DFT results

We ran PBE0-D3(BJ)/SMD//B3LYP-D4 with 12 explicit outer waters on the aqueous-phase ligand substitution step [WO4]²⁻ + C3H6O3 ⇄ [WO3(C3H4O3)]²⁻ + H2O (ligand, in any protonation state: L-lactate) (remark: not checked against measurements, and ωB97M-V/SMD's mean absolute error on binding constants is 2.5 log units) and found that its log Keq at 25 °C is 3.7.
We ran ωB97M-V/SMD//B3LYP-D4 with 12 explicit outer waters on the conversion of [MoO(OH)3(H2O)] to [MoO(H3SiO4)(OH)2(H2O)2] by uptake of one H4SiO4 molecule in water (ligand, in any protonation state: silicate) (remark: not checked against measurements, and ωB97M-V/SMD's mean absolute error on binding constants is 2.5 log units) and found that its log Keq at 25 °C is -0.1 and its ΔG° of reaction at 25 °C is 0.5 kJ/mol.